Simulation summary

| Compound | Space group | Functional | Theoretical smallest direct gap [eV] |
|---|---|---|---|
| AgNa2LaI6 | R3 | DD-RSH-CAM | 4.783 |